Simulation summary

Formula, Space group, Case, Method, HSE06 lattice thermal conductivity along the least conductive direction at 300 K [W m⁻¹ K⁻¹], max-to-min anisotropy ratio of the phonon thermal conductivity at 300 K from HSE06 BTE calculations, "Mean relative phonon linewidth at 300 K (BTE, HSE06) [%]", HSE06 BTE fraction of phonon thermal conductivity arising from intermode tunneling at 300 K [%]
O8 Si1 Te2, P-1, temperature: 300, Boltzmann equation in the hybrid HSE06, 13.5, 1.99, 0.78, 1.30